DFT results

monoclinic ZrO2 [P2_1/c], Nb_Zr–N_O complex, charge 0, on the O site with 4 Zr at 2.15 to 2.27 Å, atom: O with 1 Nb at 1.97 Å and 2 Zr at 2.14 to 2.21 Å, 2.0 Å from the defect | HSE06 ΔSCF on r2SCAN geometries (remark: such values missed their lab check) | ΔE_B(O 1s) relative to the same site in the perfect lattice: 0.22 eV | ΔE_B(O 1s) relative to the perfect-crystal O site average: -0.03 eV
clean (001)-oriented C54 TiSi2 surface, surface Ti atom (bonded to 7 Si, and to O and C of the adsorbate; level with the adsorbate-free surface's top heavy atom) beside intact adsorbed COS, surface concentration Γ = 0.64 nm⁻² | r2SCAN on r2SCAN+rVV10 geometries (remark: the thin slab distorts; the surface is metastable, as it has a lower form; partly dissociated, with a bond stretched by over 18%) | Bader charge on Ti in the ground state: 1.42 e | final-state partial charge on Ti from Bader analysis, including the charge of the core hole: 1.02 e
indium zinc oxide (amorphous, 1 In per 1 Zn), Zn atom (bonded to 4 O at 1.95 to 2.00 Å) (the lower in coupling of 2 such), defect-free quenched configuration #7 | HSE06 on r2SCAN geometries (remark: such values missed their lab check; a learned potential made the glass) | zinc-67 quadrupolar coupling C_Q: -9.2 MHz
InGaZnO4, struck O lattice atom, layered, Ga/Zn-ordered, axes b < a < c, PKA bonded to 1 Ga and 3 In, 182-atom supercell, 0 K, recoil ~3° off [010], 43° from the closest bond direction, impact parameter 0.2 Å to the O atom 3.3 Å ahead, single trajectory, recoil energy 15.7 eV | r2SCAN molecular dynamics | number of surviving Ga vacancies: 0.00 | number of surviving In vacancies: 0.00 | number of surviving O vacancies: 1 | number of surviving Zn vacancies: 0.00 | number of displaced atoms remaining (interstitial, off-site or antisite): 2 | number of same-species replacements: 0.00